Calculated properties

Formula & System & Method & Remark & ΔE$_{mix}$ vs. isostructural 2D Ga$_2$SeS and 2D Ga$_2$TeS [meV/atom] \\
\hline
Ga$_8$S$_4$SeTe$_3$ & two-dimensional (2D) nanosheet & SevenNet-0 (machine-learned potential) & doubtful: the cell and its end members may not have kept one structure & -5.898 \\
Ga$_8$S$_4$Se$_3$Te & two-dimensional (2D) nanosheet & vdW-DF & doubtful: it includes the strain energy of another functional's geometry & -0.422 \\